DFT results

Compound, Space group, Functional, Theoretical bandgap energy [eV]
orthorhombic Ba₂Zr₃Ir₇Pt₂Al₅, Amm2, r2SCAN meta-GGA, 0.0